formula & space group & system & theory & remark & common logarithm of the vacancy content per matrix atom that puts half of the B in B–vacancy complexes at 100 °C & common logarithm of the vacancy content per matrix atom that puts half of the B in B–vacancy complexes at 400 °C & common logarithm of the vacancy content per matrix atom that puts half of the B in B–vacancy complexes at 800 °C \\
\hline
cubic cobalt monosilicide & #198 & V_Si–B complex & PBEsol on rescaled r2SCAN geometries & not checked against measurements & -58.4 & -33.0 & -21.2 \\